| Compound | Symmetry | System | Method | Remark | Result |
|---|---|---|---|---|---|
| HfWTe8 | P422 | - | MACE-MPA-0 (machine-learned potential) | without LO-TO splitting | highest phonon wavenumber at q = 0 (without LO–TO splitting) 150 cm^-1 |
| AlInO3 | R3m | N_O center (site 1 of 3), 8.33% N doping | PBE+D3(BJ) | - | net spin magnetic moment per cell 1 μB; maximum spin magnetic moment on a single atom 0.385 μB |
| ordered AlP0.5Sb0.5 | R3m | - | HSE06@PBE | - | calculated largest gap near E_F 1.036 eV; calculated HOMO-LUMO energy gap ΔE_HL 1.036 eV |
| BiSbSTe2 | R3m | - | PBE+D3(BJ) | - | lowest zone-center optical phonon frequency (negative if imaginary) 46.93 cm^-1 |